[r²SCAN0] tetragonal tristrontium silicate [I4/mcm, no. 140]: computed VBM–CBM gap = 6.84 eV